Task: estimate the PBEsol result for a slab cut parallel to the (110) plane of NbPt$_{4}$Pd$_{2}$ (ca. 11 Å thick, in the ordered crystal's own setting, outermost Pd sites occupied by Ni).
Answer: DOS near E$_{F}$ (about ±0.2 eV) 0.874 states/eV per atom

Task: estimate the r2SCAN result for HfSi2 [P6222].
Answer: DOS near E$_{F}$ (about ±0.2 eV) 0.329 states/eV per atom

Q: What does HSE06 give for a slab cut parallel to the (100) plane of Ti$_{2}$PtNi$_{2}$ (ca. 10 Å thick, in the ordered crystal's own setting, outermost Ni sites occupied by Pd)?
A: The DOS near E$_{F}$ (about ±0.2 eV) is 0.387 states/eV per atom.

Q: What does PBEsol give for a slab cut parallel to the (010) plane of Mg$_{5}$Rh$_{6}$Bi (parent-cubic {110} orientation, with a thickness of about 13 Å)?
A: The DOS near E$_{F}$ (about ±0.2 eV) is 0.462 states/eV per atom.

Task: estimate the HISS result for a (10$\bar{1}$0) slab of HfZr$_{2}$Ru$_{3}$ [P$\bar{3}$m1, no. 164] (3.9 Å thick film).
Answer: DOS near E$_{F}$ (about ±0.2 eV) 0.613 states/eV per atom

Task: estimate the r2SCAN result for a (11$\bar{2}$0) slab of MgSc$_{2}$Se [R$\bar{3}$m, no. 166] (9.0 Å thick film).
Answer: DOS near E$_{F}$ (about ±0.2 eV) 0.821 states/eV per atom

Task: estimate the vdW-DF-cx result for the (010) surface of Mg2La3Au3Sn [Amm2] (19.6 Å film).
Answer: DOS near E$_{F}$ (about ±0.2 eV) 0.741 states/eV per atom

Q: What does HSE06+D3(BJ) give for a two-dimensional (2D) nanosheet of Zr$_{2}$TaSnSe$_{8}$ [Pm, no. 6] (1 ML)?
A: The DOS near E$_{F}$ (about ±0.2 eV) is 0.217 states/eV per atom.

Q: What does HSE06 give for the (010) surface of Nb2Co3Ag [Ama2] (4.1 Å film)?
A: The DOS near E$_{F}$ (about ±0.2 eV) is 0.410 states/eV per atom, the spin polarisation near the Fermi level is -24.49 % and the largest on-site spin moment is 2.190 μ_B.

Task: estimate the rev-vdW-DF2 result for a (1 1 0) slab of IrRhZnGa [F$\bar{4}$3m, no. 216] (6.3 Å thick film).
Answer: DOS near E$_{F}$ (about ±0.2 eV) 0.580 states/eV per atom

Q: What does r2SCAN give for HfPd$_{5}$In$_{4}$ [P4/mmm, no. 123]?
A: The DOS near E$_{F}$ (about ±0.2 eV) is 0.331 states/eV per atom.

Q: What does PBEsol give for a slab cut parallel to the (10$\bar{1}$0) plane of Ta$_{2}$Fe$_{3}$Co (ca. 12 Å thick, in the ordered crystal's own setting, outermost Fe sites occupied by Mn)?
A: The DOS near E$_{F}$ (about ±0.2 eV) is 1.274 states/eV per atom, the spin polarisation near the Fermi level is -2.96 % and the largest on-site spin moment is 2.940 μ_B.